Simulation summary

[HSE] O vacancy near the interface of orthorhombic HfO₂(100) on amorphous SiO₂, in o-HfO₂, 0.3 Å away from interface 1 (remark: one site in one model; this method missed its lab check): position of the +2/0 level above the valence-band top of orthorhombic HfO₂ = 3.77 eV, position of the 0/-1 level above the valence-band top of orthorhombic HfO₂ = 5.04 eV, position of the -1/-2 level above the valence-band top of orthorhombic HfO₂ = 5.13 eV